{"compound": "Sc(N(CH3)2)3 adsorbed on Al/Sc-terminated Al3Sc(111) precovered with 3.4 CH3CH(CH2)CH3 per nm²", "system": "2.03 nm² cell", "method": "r2SCAN+rVV10//rev-vdW-DF2", "remark": "a rough estimate, and no saddle; the path's top lies elsewhere", "energy to press the molecule through the layer, relative to the gas [eV]": 0.42}
{"compound": "IrCl(CO)3 adsorbed on Si-terminated IrSi(011) (axes b < a < c) precovered with 7.6 I per nm²", "system": "1.57 nm² cell", "method": "r2SCAN+rVV10//rev-vdW-DF2", "remark": "a rough estimate, and no saddle", "energy to press the molecule through the layer, relative to the gas [eV]": 1.60}